{"compound": "hafnon (HfSiO4)", "system": "P-Y pair (P_Si–Y_Hf), 0 charge state, C_2v configuration", "method": "PBEsol at r2SCAN's lattice", "mean P–O distance (defect P to 4 O neighbours) [angstrom]": 1.547}